First-principles data

- pseudomorphic Fe on fcc Co(110): r²SCAN+rVV10 (remark: this method missed its lab check on wetting) energy per atom to add monolayer 1 from the unstrained bulk metal (negative if it wets) -0.15 eV, energy per atom to add monolayer 2 from the unstrained bulk metal 0.12 eV, energy per atom to add monolayer 3 from the unstrained bulk metal 0.03 eV, change in surface energy from the first monolayer, against the bulk metal -0.28 J/m², binding energy per atom of the first monolayer against free atoms (positive if bound) 5.04 eV, energy per atom to bury the first monolayer under the substrate's top layer 0.20 eV
- wurtzite GaN (P63mc), interstitial F, charge 0, spin 1/2, about Cs symmetry, nucleus: F with 1 Ga at 1.87 Å and 1 N at 2.14 Å, part of the defect, 2.14 Å from the atom with the most spin: r²SCAN on HSE06 geometries (remark: this charge is never the stable one; in a test radical the isotropic part was over 25% off the all-electron value) isotropic ¹⁹F hyperfine coupling a 337 MHz, axial ¹⁹F hyperfine coupling b (A∥ = a + 2b) 154 MHz
- O_i in a-In-Zn-O (In:Zn = 1:2), averaged across sites: DFT-HSE06 (remark: a learned potential made the glass; not checked against measurements, and a related check on crystals missed; the RPA puts such levels lower in energy) transition level below conduction band (0/-2) 0.65 eV
- SiMe2(NMe2)2 adsorbed on bare β-Mo2N(001), coverage 0.69 per nm², intact: r²SCAN+rVV10 (remark: the surface is metastable, as it has a lower form) shortest bond from adsorbate N to surface Mo 2.38 Å, largest change in Si-N bond length on adsorption 0.085 Å, largest change in C-N bond length on adsorption 0.042 Å
- wurtzite AlN with 16.7% Sc on the cation sublattice, (0001) film, in-plane biaxial strain +3%, a single quasi-random Al₄₀Sc₈N₄₈ configuration: r²SCAN+rVV10 effective coordination number of Al 4.0, mean bond length of Al 1.922 Å, effective coordination number of Sc 4.1, mean bond length of Sc 2.099 Å, effective coordination number of N 3.9, mean bond length of N 1.940 Å
- the gas-phase reaction Sc(Me-amd)Cp2 → ScHCp2 + CH3NC(CH3)NCH2, Me-amd: N,N'-dimethylacetamidinate: PBE0-D3(BJ) (remark: not checked against measurements) reaction enthalpy at 298 K 335.6 kJ/mol, reaction entropy at 298 K and 1 bar 186 J/(mol K)
- gas-phase reaction Ge(NEtMe)2 → Ge(NHMe)(NEtMe) + C2H4: transition-state theory on CCSD(T)//PBE0-D3(BJ) (remark: not checked against measurements) log10 of the high-pressure rate constant in s⁻¹ (200 °C) -17.7, log10 of the high-pressure rate constant in s⁻¹ (300 °C) -12.2, log10 of the high-pressure rate constant in s⁻¹ (400 °C) -8.4
- fluorinated m-ZrO₂(-111) (18.0 F/nm²) with adsorbed Mo(CO)₆, adsorbed without dissociation, 0.75/nm²: rev-vdW-DF2//r²SCAN+rVV10 (remark: not checked against measurements; the surface is metastable, as it has a lower form; a bond of the surface opens) adsorption energy (negative if bound) -0.46 eV
- amorphous oxide with a metal composition of In:Ga:Zn = 1:1:4, O atom (bonded to 4 Zn at 1.93 to 2.13 Å), pristine, quenched model 2: DFT-r2SCAN (remark: such values missed their lab check; a learned potential made the glass) quadrupole coupling C_Q of ¹⁷O -2.13 MHz, field-gradient asymmetry η 0.79
- clean Ru(0001), reaction [C2H3O2]* + Ti(NMe2)4 → NMe2* + [C2H3O2]Ti(NMe2)3* (Ti(NMe2)4 = tetrakis(dimethylamido)titanium) at a full inhibitor layer of acetic acid (bound by AcOH → C2H3O2* + ½ H2; 7.6 per nm²), less one molecule per cell,, A = 1.57 nm², P = 10 Pa: transition-state theory on optB88-vdW//r²SCAN+rVV10 (remark: not checked against measurements; a chelated product may be lower; a product has no bond to the surface, and might desorb; the product can fall back, so it assumes a further step that takes 1 s; with estimated vibrations) log10 of the net rate per site in s⁻¹, ignoring competing reactions (150 °C) -26.7, log10 of the net rate per site in s⁻¹, ignoring competing reactions (250 °C) -22.9, log10 of the net rate per site in s⁻¹, ignoring competing reactions (350 °C) -21.6
- ZnF₂(110), reaction Zn* + 2 F* + CO(g) → Zn vacancy + ZnF2(CO)(g) at a top Zn atom (originally bonded to 5 F), cell area 1.65 nm²: HSE06-D3(BJ)//r²SCAN+rVV10 (remark: not checked against measurements) overall reaction energy per atom removed 3.35 eV
- amorphous ternary oxide containing gallium and zinc in a mole ratio of 5 to 1, O atom (neighbours Ga at 1.82 Å (which has 5 O), Zn at 1.89 Å (4 O), Zn at 1.99 Å (3 O); 2.48 Å from the defect) at an O vacancy (charge 0; the missing O was bonded to 2 Ga and 2 Zn; nearest metals Zn at 1.6 Å, Ga at 1.6 Å, Zn at 2.2 Å, Ga at 2.3 Å and Ga at 3.2 Å): LAK ΔSCF on r²SCAN geometries (remark: not checked against measurements; a learned potential made the glass) core-level O 1s binding-energy shift (relative to its element's mean in the defect-free film) -1.39 eV
- F_i in a-Ga-Zn-O (Ga:Zn = 1:1), site of a three-coordinate fluoride anion at charge -1, F bound to two Zn atoms at 1.97 and 2.43 Å and one Ga at 2.05 Å, Fermi energy at the conduction band edge, with respect to ½F₂: DFT-HSE06 (remark: a learned potential made the glass; not checked against measurements; one site in one model) formation energy (charge -1) -3.55 eV
- the gas-phase dissociative ionization e⁻ + Mo(NtBu)2Me → Mo(NtBu)2⁺ + CH3 + 2 e⁻: ωB97M-V//ωB97X-D3(BJ) (remark: not checked against measurements) thermochemical threshold energy at 0 K 9.21 eV
- HF-covered GaAs(110) (0.7 HF/nm², initially bare), reaction HF(g) → HF(surface, split or whole), cell area 1.35 nm²: RPA@PBEsol//r²SCAN+rVV10 (remark: r2SCAN+rVV10 missed its lab check on metals) mean reaction energy (from zero up to this coverage) -0.74 eV
- aqueous reaction Si(NHSiH₃)₂F-NHSiH₃ + F⁻ (Si–N cleavage, SiN_x cluster model), explicit solvation by 3 further H2O, 1 mol dm⁻³ etchant, by an associative mechanism: PBE0-D3(BJ)/SMD//B3LYP-D4 (remark: this method missed its lab check) Gibbs energy of the third intermediate relative to the separated reactants (adduct, 25 °C) 56.9 kJ/mol, Gibbs energy of the fourth intermediate relative to the separated reactants (adduct, 25 °C) 57.7 kJ/mol, Gibbs energy of the fourth transition state relative to the separated reactants (Si-N breaks, 25 °C) 59.7 kJ/mol, Gibbs energy of the product complex relative to the separated reactants (25 °C) -13.0 kJ/mol